GeSe₂ in non-crystalline form, one H2O molecule, bottleneck geometry for a single cell: centre to nearest atom of the empty glass 2.05 Å, shortest guest–glass separation H···Se 2.26 Å by r2SCAN on r2SCAN+rVV10 geometries (remark: not checked against measurements; a learned potential made the glass; a lower path may be missing) → barrier to permeation (highest point of the easiest path through the glass, relative to the free gas) 0.42 eV, barrier to diffusion (highest point of the easiest path through the glass, relative to the lowest site) 0.80 eV